Calculated properties

At the GGA-PBEsol level, a neutral sodium monovacancy in NaAcTe<sub>2</sub> [R-3m] (28-atom cell, from the pure elements) (remark: doubtful) shows a formation energy E<sub>f</sub> of 2.84 eV.
According to r²SCAN, a neutral La interstitial in SrLaAg10 [Pmmm] (24-atom cell, from the pure elements) has a formation energy E<sub>f</sub> of 1.46 eV.
At the r²SCAN+SOC level, a neutral Nb-on-W antisite in NbW [P4/nmm] (32-atom cell, W-rich) (remark: doubtful: it includes the strain energy of another functional's geometry) shows a formation energy E<sub>f</sub> of 0.14 eV.
According to DFT-LDA, a neutral tellurium monovacancy (site 2 of 3) in W<sub>2</sub>Mo<sub>2</sub>S<sub>5</sub>Te<sub>3</sub> [Pm] (24-atom cell, from the pure elements) (remark: doubtful: it includes the strain energy of another functional's geometry) has a formation energy E<sub>f</sub> of 2.84 eV.
At the GGA-PBEsol level, a neutral Si vacancy in Ge3Si2C3 [Fmm2] (64-atom cell, from the pure elements) shows a formation energy E<sub>f</sub> of 2.60 eV.
According to GGA-PBEsol, a neutral Sr vacancy in SrPd2S4 [P21/m] (28-atom cell, from the pure elements) has a formation energy E<sub>f</sub> of 5.82 eV.
At the r²SCAN level, a neutral oxygen monovacancy (site 4 of 14) in alpha-Y<sub>2</sub>Si<sub>2</sub>O<sub>7</sub> (44-atom cell, from the pure elements) shows a formation energy E<sub>f</sub> of 6.22 eV.
At the HSE level, neutral interstitial hafnium in Hf<sub>3</sub>Si<sub>2</sub> [P4/mbm] (30-atom cell, Hf-rich) (remark: doubtful: it includes the strain energy of another functional's geometry) shows a formation energy E<sub>f</sub> of 6.53 eV.
According to r²SCAN, a neutral Se-on-S antisite (next to 4 Cd) in MgCd3S2Se2 [Amm2] (32-atom cell, from the pure elements) has a formation energy E<sub>f</sub> of 0.16 eV.
According to MACE-MPA-0 (machine-learned potential), a neutral Y-on-Ta antisite in Y2Ta2C3 [P-1] (35-atom cell, from the pure elements) has a formation energy E<sub>f</sub> of 1.14 eV.
At the vdW-DF3-opt2 level, neutral interstitial tin in Sn<sub>8</sub>Ge<sub>7</sub>Si [P3m1] (48-atom cell, from the pure elements) (remark: doubtful: it includes the strain energy of another functional's geometry) shows a formation energy E<sub>f</sub> of 1.24 eV.
According to HSE06+D3(BJ), neutral antisite tellurium on the selenium sublattice (site 2 of 5) in Hf<sub>4</sub>SSe<sub>5</sub>Te<sub>2</sub> [P3m1] (36-atom cell, from the pure elements) (remark: doubtful: it includes the strain energy of another functional's geometry) has a formation energy E<sub>f</sub> of 0.84 eV.